Simulation summary

When Ni6PtSb in P-6m2 is calculated with r2SCAN, the volume is 12.2 Å³ per atom.
We ran r2SCAN on LuFe3Co2 intermetallic in #191 and found that its calculated band gap is 0.00 eV.
When Ba3Mn2As2Te2 in #139 is calculated with r2SCAN, the energy of formation is -1.42 eV per atom.
When MgP2O4F4 in #82 is calculated with r²SCAN+rVV10, the density is 1.92 g/cm³, the energy above competing phases is 28 meV/atom and the cohesive energy is 4.96 eV/atom.
When lithium tetrafluoroaluminate (LiAlF4) in #14 is calculated with HSE06, the calculated band gap is 10.20 eV.
When Cs2BaSrI6 in P21/m is calculated with r²SCAN+rVV10, the energy of formation is -1.93 eV per atom.
When the sodium silver carbide NaAgC2 in #187 is calculated with r2SCAN, the net moment is 0.00 μB per atom.
We ran r2SCAN on the aluminum thorium fluoride AlThF7 in #4 and found that its density is 5.16 g/cm³, its energy above competing phases is 7 meV/atom and its cohesive energy is 5.92 eV/atom.
We ran r2SCAN on Na2MgSb2 in P4/mbm and found that its energy of formation is -0.46 eV per atom.
When the lithium copper oxide Li5CuO4 in #12 is calculated with r2SCAN, the net moment is 0.00 μB per atom.
When Ti2RuCu intermetallic in #225 is calculated with r2SCAN, the energy of formation is -0.40 eV per atom.
We ran r²SCAN+rVV10 on cesium hexafluoroplatinate(IV) (Cs2PtF6) in #164 and found that its energy of formation is -2.44 eV per atom.
When GeB4O8 in #15 is calculated with r²SCAN+rVV10, the shear modulus is 31 GPa and the Young's modulus is 75 GPa.
When (H3O)H2PO3 in #1 is calculated with r²SCAN+rVV10, the density is 1.76 g/cm³, the energy above competing phases is 31 meV/atom and the cohesive energy is 3.95 eV/atom.
We ran r2SCAN on Sr2MgReO6 in I4/m and found that its largest atomic moment is 0.46 μB, its magnetisation is 0.10 T, its size of the spin polarisation at Fermi level is 100 % and its lead of parallel spins over the best other order is 14 meV per magnetic atom.
When Cs2NaCu3F12 in C2 is calculated with r2SCAN, the volume is 15.2 Å³ per atom.
When the cesium cadmium arsenide CsCdAs in #63 is calculated with HSE06, the calculated least direct gap is 0.81 eV.
When the iron vanadium oxide FeVO3 in #161 is calculated with PBE+U, the energy of formation is -2.06 eV per atom.
We ran r2SCAN on mazorite (barium phosphate) and found that its density is 5.22 g/cm³, its energy above competing phases is -144 meV/atom and its cohesive energy is 5.89 eV/atom. In the lab, Ba3(PO4)2 (R-3m) shows a density of 5.25 g/cm³.
When the sodium calcium scandium sulfide Na2CaSc2S5 in #160 is calculated with r²SCAN+rVV10, the net moment is 0.00 μB per atom.
When the manganese iron arsenide Mn3Fe5As4 in #6 is calculated with r2SCAN, the energy of formation is -0.16 eV per atom.
When the cesium chromium titanium chloride Cs2CrTiCl6 in #13 is calculated with r²SCAN+U, the volume is 28.9 Å³ per atom.
We ran r2SCAN on the silver gallium iodide AgGaI4 in #112 and found that its density is 4.53 g/cm³, its energy above competing phases is -32 meV/atom and its cohesive energy is 2.31 eV/atom.
We ran r2SCAN on the thallium radium chloride TlRaCl3 in #62 and found that its energy of formation is -2.16 eV per atom.